Crystal, System, Method, Remark, d(Al–In) at the TS (bond formed) [Å], d(Al–H) at the TS (bond formed) [Å], "R(In-H) in the transition-state geometry, bond broken [Å]", Lower bound on the imaginary frequency of the transition state [1/cm]
H-terminated InN(0001), "reaction AlCH3(g) + H* → AlH(CH3)* (insertion in a surface bond) at a surface In atom, H on 3 of every 4 surface atoms, 1.30 nm² slab cell", r2SCAN+rVV10, a carrier lies partly on the slab's underside, 2.77, 1.59, 3.23, 221